{"formula": "WHfNi glass (atomic ratio W:Hf:Ni = 51:39:10)", "xc": "r2SCAN", "remark": "a learned potential made the glass", "density [g/cc]": 15.696, "mean coordination": 12.567, "mean nearest-neighbour bond distance [Å]": 2.951, "formation energy per atom [eV atom⁻¹]": 0.161}
{"formula": "amorphous TaHfN (atomic ratio Ta:Hf:N = 60:35:5)", "xc": "r2SCAN", "remark": "a learned potential made the glass; some cells are partly ordered", "density [g/cc]": 14.8}
{"formula": "amorphous Ta23.4Nb5.1O71.4", "xc": "r²SCAN+rVV10", "remark": "a learned potential made the glass", "density [g/cc]": 6.810, "modulus of elasticity [GPa]": 94.833, "average cation coordination": 5.619, "mean nearest-neighbour bond distance [Å]": 1.956, "formation energy per atom [eV atom⁻¹]": -2.989}
{"formula": "amorphous Al28.1Hf7.7Y2.7O61.5", "xc": "r²SCAN+rVV10", "remark": "a learned potential made the glass", "density [g/cc]": 4.87}
{"formula": "amorphous La31Zr31Y20Ta18 oxide", "xc": "r²SCAN+rVV10", "remark": "a learned potential made the glass", "density [g/cc]": 6.215, "modulus of elasticity [GPa]": 109.499, "average cation coordination": 6.512, "mean nearest-neighbour bond distance [Å]": 2.270, "formation energy per atom [eV atom⁻¹]": -3.638}
{"formula": "amorphous Sn75In16Zn9 oxide", "xc": "r²SCAN+rVV10", "remark": "a learned potential made the glass", "density [g/cc]": 6.57}
{"formula": "amorphous Si–Mg–O–N (36.9 at.% Si, 3.6 at.% Mg, 23.8 at.% O and 35.7 at.% N)", "xc": "r²SCAN+rVV10", "remark": "a learned potential made the glass", "density [g/cc]": 2.83}
{"formula": "amorphous Al27.7Mg10.3Na6.7O55.3", "xc": "r²SCAN+rVV10", "remark": "a learned potential made the glass", "density [g/cc]": 2.815, "modulus of elasticity [GPa]": 110.770, "average cation coordination": 4.555, "mean nearest-neighbour bond distance [Å]": 1.970, "formation energy per atom [eV atom⁻¹]": -3.030}
{"formula": "amorphous Ni5TaB4", "xc": "r2SCAN", "remark": "a learned potential made the glass", "density [g/cc]": 9.17}
{"formula": "amorphous Si–La–O–N (36.5 at.% Si, 5 at.% La, 14.6 at.% O and 43.9 at.% N)", "xc": "r²SCAN+rVV10", "remark": "a learned potential made the glass", "density [g/cc]": 3.540, "modulus of elasticity [GPa]": 176.986, "average cation coordination": 4.343, "mean nearest-neighbour bond distance [Å]": 1.885, "formation energy per atom [eV atom⁻¹]": -1.608}
{"formula": "amorphous Hf67Ta26Y7 oxide", "xc": "r²SCAN+rVV10", "remark": "a learned potential made the glass", "density [g/cc]": 8.692, "modulus of elasticity [GPa]": 131.419, "average cation coordination": 6.342, "mean nearest-neighbour bond distance [Å]": 2.095, "formation energy per atom [eV atom⁻¹]": -3.540}
{"formula": "amorphous LiNbO3", "xc": "r²SCAN+rVV10", "remark": "a learned potential made the glass", "density [g/cc]": 3.89}